Compound	Symmetry	Theory	Result
Sn2PtZr6	P-62m	DFT-r2SCAN	avg. Bader charge (Zr) 1.04 e; avg. Bader charge (Pt) -2.66 e; avg. Bader charge (Sn) -1.80 e
CrTi2Si6	C222	DFT-r2SCAN	avg. Bader charge (Ti) 1.23 e; avg. Bader charge (Cr) 0.51 e; avg. Bader charge (Si) -0.49 e
Cs3PbF6	P21/c	DFT-r2SCAN	avg. Bader charge (Cs) 0.92 e; avg. Bader charge (Pb) 1.95 e; avg. Bader charge (F) -0.79 e
Ba3Sn2As4	P21/c	r2SCAN+rVV10	avg. Bader charge (Ba) 1.36 e; avg. Bader charge (Sn) 0.53 e; avg. Bader charge (As) -1.28 e
Mg2SiO4	Cmc21	DFT-r2SCAN	avg. Bader charge (Mg) 1.76 e; avg. Bader charge (Si) 3.30 e; avg. Bader charge (O) -1.70 e
NpRbN2	C2/m	DFT-r2SCAN	avg. Bader charge (Rb) 0.78 e; avg. Bader charge (Np) 2.18 e; avg. Bader charge (N) -1.48 e
RhPt2O6	C2/m	r2SCAN+rVV10	avg. Bader charge (Pt) 1.63 e; avg. Bader charge (Rh) 1.59 e; avg. Bader charge (O) -0.81 e
Al4AuPd3Y2	P-4m2	DFT-r2SCAN	avg. Bader charge (Y) 1.77 e; avg. Bader charge (Pd) -2.52 e; avg. Bader charge (Au) -2.05 e; avg. Bader charge (Al) 1.52 e
Be4Pt5Ti	P4/mmm	DFT-r2SCAN	avg. Bader charge (Ti) 1.42 e; avg. Bader charge (Pt) -1.59 e; avg. Bader charge (Be) 1.63 e
MnHf6Te2	P-62m	DFT-r2SCAN	avg. Bader charge (Hf) 0.86 e; avg. Bader charge (Mn) -1.77 e; avg. Bader charge (Te) -1.70 e
C8H6BrN3O	P-1	r2SCAN+rVV10	avg. Bader charge (C) 0.14 e; avg. Bader charge (H) 0.10 e; avg. Bader charge (O) -1.18 e; avg. Bader charge (N) -0.16 e; avg. Bader charge (Br) -0.07 e
C3H6Cl4N3O2P3	Cmc21	r2SCAN+rVV10	avg. Bader charge (C) 0.27 e; avg. Bader charge (H) 0.06 e; avg. Bader charge (P) 3.48 e; avg. Bader charge (O) -1.37 e; avg. Bader charge (N) -2.14 e; avg. Bader charge (Cl) -0.62 e
Zr2MnLi3Se6	C2/m	DFT-r2SCAN	avg. Bader charge (Li) 0.90 e; avg. Bader charge (Mn) 1.17 e; avg. Bader charge (Zr) 1.97 e; avg. Bader charge (Se) -1.30 e
SnAu4Sb	F-43m	DFT-r2SCAN	avg. Bader charge (Au) -0.24 e; avg. Bader charge (Sn) 0.65 e; avg. Bader charge (Sb) 0.30 e
FeCoRh4Ga2	P4/mmm	DFT-r2SCAN	avg. Bader charge (Fe) 0.76 e; avg. Bader charge (Co) 0.43 e; avg. Bader charge (Rh) -0.60 e; avg. Bader charge (Ga) 0.60 e
Rb3Ac2UTe6	C2/m	r2SCAN+rVV10	avg. Bader charge (Rb) 0.78 e; avg. Bader charge (Ac) 1.92 e; avg. Bader charge (U) 1.74 e; avg. Bader charge (Te) -1.32 e
Ga3Zr4	P6/mmm	DFT-r2SCAN	avg. Bader charge (Zr) 0.71 e; avg. Bader charge (Ga) -0.95 e
NiNdC2	Amm2	DFT-r2SCAN	avg. Bader charge (Nd) 1.71 e; avg. Bader charge (Ni) 0.10 e; avg. Bader charge (C) -0.90 e
Bi3KO4Br2	Amm2	DFT-r2SCAN	avg. Bader charge (K) 0.84 e; avg. Bader charge (Bi) 1.87 e; avg. Bader charge (O) -1.24 e; avg. Bader charge (Br) -0.75 e
Zn2Pt3Pd4	C2/m	DFT-r2SCAN	avg. Bader charge (Pd) -0.04 e; avg. Bader charge (Pt) -0.38 e; avg. Bader charge (Zn) 0.66 e
GaHf3	Cmcm	DFT-r2SCAN	avg. Bader charge (Hf) 0.53 e; avg. Bader charge (Ga) -1.60 e
Hf8C4ON3	R-3m	DFT-r2SCAN	avg. Bader charge (Hf) 2.05 e; avg. Bader charge (C) -2.25 e; avg. Bader charge (O) -1.51 e; avg. Bader charge (N) -1.95 e
Y6Sb3AsS2	C2/m	r2SCAN+rVV10	avg. Bader charge (Y) 1.75 e; avg. Bader charge (Sb) -1.77 e; avg. Bader charge (As) -1.96 e; avg. Bader charge (S) -1.61 e
CuAl6(PO4)4(OH)8·4H2O	P-1	r2SCAN+U	avg. Bader charge (Cu) 1.26 e; avg. Bader charge (Al) 2.61 e; avg. Bader charge (H) 0.64 e; avg. Bader charge (P) 3.91 e; avg. Bader charge (O) -1.53 e
Fr2CeAgI6	Fm-3m	r2SCAN+U	avg. Bader charge (Fr) 0.87 e; avg. Bader charge (Ag) 0.45 e; avg. Bader charge (Ce) 1.83 e; avg. Bader charge (I) -0.67 e
NpNiSi3	I4mm	DFT-r2SCAN	avg. Bader charge (Np) 1.42 e; avg. Bader charge (Ni) -0.91 e; avg. Bader charge (Si) -0.17 e
HfZr3N	Cm	DFT-r2SCAN	avg. Bader charge (Hf) -0.40 e; avg. Bader charge (Zr) 0.78 e; avg. Bader charge (N) -1.93 e
CuPS3	P42/mnm	DFT-r2SCAN	avg. Bader charge (Cu) 0.56 e; avg. Bader charge (P) 1.42 e; avg. Bader charge (S) -0.66 e
Ni4Sr3Ge4	I-43m	DFT-r2SCAN	avg. Bader charge (Sr) 1.32 e; avg. Bader charge (Ni) -0.33 e; avg. Bader charge (Ge) -0.66 e
V3MgO7	Pnma	r2SCAN+U	avg. Bader charge (Mg) 1.79 e; avg. Bader charge (V) 2.12 e; avg. Bader charge (O) -1.16 e
Pd5CoFe2	Pbam	DFT-r2SCAN	avg. Bader charge (Fe) 0.76 e; avg. Bader charge (Co) 0.32 e; avg. Bader charge (Pd) -0.37 e
Y4NiSn8	Pmm2	DFT-r2SCAN	avg. Bader charge (Y) 1.58 e; avg. Bader charge (Ni) -0.69 e; avg. Bader charge (Sn) -0.70 e